Calculated properties

With B3LYP, we obtain for barium metatantalate [P-31m, #162] a magnetic moment per atom of 0.00 Bohr magnetons per atom. With r²SCAN, we obtain for the (10-14) surface of 6R-CaSi2 [R-3m] a WF of 4.00 eV. Calculations on AgAlTeS [Cc, #9] with derived from HSE06, and from the study of doping limits (r2SCAN, against HSE06's band edges) yield an energy difference between the n-type and p-type doping limits of 1.27 eV. With r²SCAN, we obtain for the (110) facet of HfNb2B4 [Immm, #71] a WF of 3.95 eV. With r²SCAN, we obtain for the (11-20) facet of Rh3CuAl2 [P-3m1, #164] (remark: on (11−20), O next to Al, H to Rh) a H2O dissociation barrier starting from the gas-phase molecule at the r2SCAN level of 0.06 eV, an activation barrier E_a for H2O(ads) dissociation calculated with the r2SCAN functional of 0.50 eV and an energy of the H2O dissociation transition state with the r2SCAN functional of 0.057 eV. Calculations on the (100) facet of AgCdInS3 [Cc, #9] with r2SCAN+rVV10 (remark: may be polar) yield an E_surf of 0.59 J m⁻². Calculations on Cu2HgGeTe2S2 [C2, #5] with r²SCAN yield a ρ of 6.23 g cm⁻³, a decomposition energy ΔE_d (compound minus competing phases) of 59 meV per atom and a cohesive energy E_c of 3.05 eV per atom. With r²SCAN, we obtain for CaCuPb3 [Cmmm] a ρ of 8.54 g cm⁻³, a decomposition energy ΔE_d (compound minus competing phases) of 165 meV per atom, a cohesive energy E_c of 3.05 eV per atom and a DOS(E_F) of 0.37 per eV per atom.